Calculated properties

When AB-type thermal ALD of IrSi (A = IrCl(CO)3, B = Si3H8) on Si-terminated IrSi(011) (cell axes b < a < c) (doses: 10 Pa for 2 s then 100 Pa for 10 s, with 5 s purges) is calculated with a mean-field microkinetic model on r2SCAN+rVV10//rev-vdW-DF2 (worse than guessing on published processes) (remark: this model missed its lab check; growth from the precursor alone may be false; the model has no sink for the precursor's carbon, so any that stays limits growth; some by-products' volatility is assumed; self-limited growth, off the film's composition, with solid SiO2 favoured), the net number of Ir atoms deposited per unit area per cycle at 300 °C is 3.0 atoms/nm² and the net number of Si atoms deposited per unit area per cycle at 300 °C is 5.1 atoms/nm².